Simulation summary

Q: What does vdW-DF-cx give for Ca2Cu4ZnGe3 (space group P-4m2)?
A: The density of states within about 0.4 eV of the Fermi energy is 0.403 states/eV per atom.

Task: estimate the r²SCAN+rVV10 result for In replacing vanadium (6-fold site) in Mo2STe7V2 (space group P3m1) (1 out of 6).
Answer: density of states within about 0.4 eV of the Fermi energy 0.472 states/eV per atom, spin polarization near the Fermi level 29.72 %, total spin moment per cell 7.448 Bohr magnetons and highest spin moment of any atom 1.969 Bohr magnetons

Q: What does r2SCAN meta-GGA give for Co4GeLa2N2Si (space group Amm2)?
A: The density of states within about 0.4 eV of the Fermi energy is 0.604 states/eV per atom, the spin polarization near the Fermi level is -26.95 %, the arithmetic mean of the Voigt and Reuss shear moduli is 75.99 GPa, the VRH Young's modulus is 194.4 GPa, the highest spin moment of any atom is 1.190 Bohr magnetons and the ΔE_mix vs. Cmcm LaCo2GeN and Cmcm LaCo2SiN is -1.826 meV/atom.

Q: What does MS1 give for Ba3CrN3 (space group P6_3/m)?
A: The density of states within about 0.4 eV of the Fermi energy is 0.141 states/eV per atom.